Simulation summary

MnAu2Ga in Fm-3m by OFR2 -> ΔH_f -0.12 eV/atom
Ta2Cr3C2N3 in P3m1 by MACE-MPA-0 (machine-learned potential) (remark: without LO-TO splitting) -> highest-frequency Γ mode without LO–TO splitting 473 cm^-1